First-principles data

According to r²SCAN, a Zn atom (bonded to 4 O; 3.75 Å from the defect) at interstitial H (charge -1; as H on metal; nearest metals Zn at 1.6 Å, In at 2.1 Å, Zn at 2.1 Å, Ga at 3.0 Å and In at 3.2 Å) in amorphous InGaZnO4 of low density (4.75 g/cm³) (remark: not checked against measurements; a learned potential made the glass; usually not the lowest form at this charge; without the cell's charged background, about 0.2 eV higher per unit of positive charge; with the core hole its sign may differ) has a ΔEB(Zn 1s, initial state) with respect to the pristine-film Zn average of 0.07 eV and a defect-induced initial-state shift in the Zn 1s binding energy of the same atom of 0.03 eV.